Computed values

HSE06 predicts that Ca3ZnO in R-3m has a density of states within about 0.4 eV of the Fermi level of 0.417 states/eV per atom. mBEEF predicts that a neutral Mg-on-Sn antisite in MgLaSn in P4/nmm (24-atom cell) has a density of states within about 0.4 eV of the Fermi level of 0.754 states/eV per atom. MS-B86bl predicts that a neutral copper monovacancy (V_{Cu}) in orthorhombic ScCuB in Cmcm, no. 63 (30 atoms per supercell) has a density of states within about 0.4 eV of the Fermi level of 0.379 states/eV per atom. GGA-PBEsol predicts that orthorhombic Y2NiPdAs2 in Pmc21, no. 26 has a density of states within about 0.4 eV of the Fermi level of 0.395 states/eV per atom. HSE06 gives Zn substituting for Ga in Au5Ga2Ge2 in C2/m (1 in 6) a density of states within about 0.4 eV of the Fermi level of 0.293 states/eV per atom. vdW-DF3-opt1 predicts that tetragonal CoPdSi in P4/nmm, no. 129 has a density of states within about 0.4 eV of the Fermi level of 0.858 states/eV per atom. r²SCAN gives Ge substituting for Al (next to 8 Al and 4 V) in VAl2 in Fddd (1 in 32) a density of states within about 0.4 eV of the Fermi level of 0.582 states/eV per atom. GGA-PBEsol predicts that a tin substitutional on titanium (Sn_{Ti}) (3-fold site) in rhombohedral Ti8C5 in R-3m, no. 166 (1-in-16 replacement) has a density of states within about 0.4 eV of the Fermi level of 0.471 states/eV per atom. r2SCAN+SOC gives a niobium substitutional on zirconium (Nb_{Zr}) (11-fold site) in trigonal Zr6AuBi2 in P31m, no. 157 (1-in-18 replacement) a density of states within about 0.4 eV of the Fermi level of 0.640 states/eV per atom. GFN1-xTB (tight binding) gives NbW2MoS8 in Imm2 a density of states within about 0.4 eV of the Fermi level of 0.395 states/eV per atom. GGA-PBEsol gives a neutral arsenic monovacancy (V_{As}) in tetragonal Y2CuZnAs2O2 in P-4m2, no. 115 (32 atoms per supercell) a density of states within about 0.4 eV of the Fermi level of 0.207 states/eV per atom. r2SCAN+rVV10 predicts that L12 TaCo3 in Pm-3m, no. 221 has a density of states within about 0.4 eV of the Fermi level of 0.819 states/eV per atom.